DFT results

According to PBEsol, the (010) surface plane of monoclinic ZnCaAs (C2/m, #12) (thickness t = 4.2 Å) has a surface energy of 0.74 J/m².

According to r2SCAN+rVV10, a Mn dopant on a Co site (Mn_Co) (9-fold site) in trigonal ZnCoZr (P31m, #157) (substitution level 1/9) has a density of states within about 0.4 eV of the Fermi level of 0.851 states/eV per atom.

At the HLE17 level, a thin (111)-oriented layer of Cu2P (≈12 Å thick, Cu → Au substitution at the outermost Cu sites) shows a density of states within about 0.2 eV of the Fermi level of 0.427 states/eV per atom.

According to PBEsol, the (10-10) surface of BaThSb2 (R-3m) (9.3 Å film) (remark: doubtful: the cells may differ in a second way, such as a distortion that only some of them made, so their differences needn't come from the stated change) has a calculated band gap of 0.00 eV.

According to r2SCAN+SOC, a Li dopant on a Pd site (Li_Pd) (site 1 of 2) in D022 Pd3Nb (x_Li = 3.7%) has a density of states within about 0.4 eV of the Fermi level of 0.486 states/eV per atom.

At the HISS level, La3LuAl4O12 (Im-3m) shows a hole mass (harmonic mean over directions) of 0.807 m_e.

According to optB88-vdW, orthorhombic Pd2Ti4Si3Ge (Amm2, #38) (remark: doubtful: it includes the strain energy of another functional's geometry) has a formation energy of -0.64 eV per atom.

At the HSE06 level, a neutral Al-on-Ag antisite (next to 12 Ag) in Ag7Al (C2/m) (32-atom cell, Ag-rich) (remark: doubtful: it includes the strain energy of another functional's geometry) shows a formation energy of -0.20 eV.

According to r2SCAN, a (100) film of SrScSn (about 7 Å thick (on the ordered crystal's own axes), with Zr for the outermost Sc) has a work function of 3.43 eV.

According to r2SCAN, neutral He in an interstitial position (He_i) in cubic FeK2O6I (Fm-3m, #225) (40-site supercell, all Δμ = 0 relative to the elemental phases) (remark: not the ground state) has a formation energy of 1.77 eV.

According to r2SCAN+SOC, a neutral S-on-Se antisite (S_Se) (site 1 of 3) in monoclinic W3TaS5Se3 (Cm, #8) (24-atom simulation cell) has a density of states within about 0.4 eV of the Fermi level of 0.229 states/eV per atom.

According to SevenNet-0 (machine-learned potential), YCuOSe (P4/nmm) has a lowest optical phonon at the zone centre (negative if imaginary) of 43.72 cm⁻¹.

At the r2SCAN level, the (110) surface plane of tetragonal ZnRh5Fe4 (P4/mmm, #123) (thickness t = 4.2 Å) shows a work function of 4.68 eV.

At the r2SCAN level, the (110) surface of Y4Ag3Zn (P4/mmm) (10.1 Å film) shows a mean distance to the nearest neighbour of 3.009 Å, a distance between the film's outermost nuclei of 7.756 Å and a shortest distance between two atoms of 2.985 Å.

According to LDA, the (010) surface plane of orthorhombic MoWGe2Si2 (Amm2, #38) (thickness t = 9.2 Å) (remark: doubtful: it includes the strain energy of another functional's geometry) has a surface energy of 2.25 J/m².

According to HSE06, tetragonal RhRuZr4 (P4/mmm, #123) (remark: doubtful: it includes the strain energy of another functional's geometry) has a formation energy of -0.61 eV per atom.

At the PBEsol level, Zr6FeNi (Fmmm) shows a lattice constant a of 6.399 Å, a lattice constant b of 6.397 Å, a lattice constant c of 14.69 Å, a density of 7.311 g/cm³, a mean distance to the nearest neighbour of 2.828 Å and a mean distance from Zr to its 4 nearest neighbours of 2.858 Å.

At the AM05 level, orthorhombic Bi2SrBa3S (Immm, #71) shows a mean electron effective mass of 0.08 electron masses.

According to r2SCAN, cubic CoNbSi (F-43m, #216) has a mean electron effective mass of 0.23 electron masses.

At the r2SCAN level, Pb substituting for Al in Ce3AlC (R-3m) (1 in 7) shows a density of states within about 0.4 eV of the Fermi level of 1.172 states/eV per atom, a spin polarisation near the Fermi level of 44.41 %, a net spin moment of the cell of 16.1 μB and a largest spin moment on one atom of 0.697 μB.

At the PBEsol+DMFT level, the (10-10) surface plane of hexagonal RhCrAs (P-62m, #189) (thickness t = 5.5 Å) (remark: not the ground state) shows a largest lasting moment of a d shell in the paramagnet of 4.214 μB and a largest instantaneous moment of a d shell of 4.320 μB.

According to PBEsol, an Al dopant on a Si site (Al_Si) (site 2 of 3) in orthorhombic Ir3RuY2Si4 (C222, #21) (substitution level 1/12) has a density of states within about 0.4 eV of the Fermi level of 0.508 states/eV per atom.

According to PBEsol+U, a neutral Mn-on-Zn antisite (Mn_Zn) in triclinic MnZnSiO5 (P-1, #2) (32-atom simulation cell) (remark: not the ground state) has a net spin moment of the cell of 17 μB and a largest spin moment on one atom of 4.581 μB.

According to HSE06, a neutral In vacancy (next to 1 Au, 3 Pd and 6 Sn) in PdAu3In3Sn3 (P3m1) (30-atom cell) (remark: doubtful) has a density of states within about 0.4 eV of the Fermi level of 0.328 states/eV per atom.